First-principles data

| crystal | symmetry | system | functional | remark | result |
|---|---|---|---|---|---|
| SnNiAg | I4/mmm, tetragonal | - | PET-OMat-S (machine-learned potential) | - | C44 36.77 GPa; polycrystalline Poisson's ratio ν (Hill average) 0.346 |
| Al2InBN4 | Cm, monoclinic | at 6 GPa | r2SCAN | - | unit-cell edge length a 10.96 Å; b lattice parameter 2.874 Å; c 4.764 Å; ρ 5.217 g/cm^3; mean nearest-neighbour (NN) spacing 1.761 Å; In-site bond length averaged over the 3 nearest neighbours 2.187 Å |
| ReSnS2Se2 | P3m1, trigonal | - | PBE+D3(BJ) | - | heat of formation -0.15 eV atom⁻¹ |
| Sn2CuIn | P-6m2, hexagonal | - | PBEsol | - | V/N 23.1 A^3/atom |
| Ni6FeMn | P4/mmm, tetragonal | +2% biaxial strain in the (001) plane | PBE | - | electronic density of states near the Fermi level (within about 0.2 eV) 0.725 states/eV per atom; spin polarization near the Fermi level -44.48 %; maximum local spin moment 3.400 μB; strain energy 5.983 meV per atom; mean in-plane stress σ∥ (positive = tensile) 4.199 GPa |
| CrPSe4 | - | freestanding sheet, -2.4% biaxial strain in its plane | PBEsol | - | VBM depth below vacuum 5.00 eV |
| CGeSi14 | P-42m, tetragonal | - | PBEsol | - | V/N 18.7 A^3/atom |
| Li4RbCsBr6 | C2/m, monoclinic | - | rVV10 | - | hole effective mass mh* harmonically averaged over directions 0.934 m₀ |
| BAlAsSb | R3m, rhombohedral | - | PBEsol | - | C13 37.05 GPa; C33 190.4 GPa; C44 42.93 GPa; polycrystalline Poisson's ratio ν (Hill average) 0.234; HV (empirical estimate) 8.068 GPa; longitudinal sound velocity vl (polycrystalline) 5.707 km s⁻¹ |
| Cd2Sn2Se3Te | P4/mmm, tetragonal | - | SevenNet-0 (machine-learned potential) | - | V/N 26.9 A^3/atom |
| AlLiAs2O7 | C2, monoclinic | - | vdW-DF-C09 | - | V/N 11.0 A^3/atom |
| AlLaO3 | R-3, rhombohedral | - | LDA | doubtful | hole effective mass mh* harmonically averaged over directions 1.833 m₀ |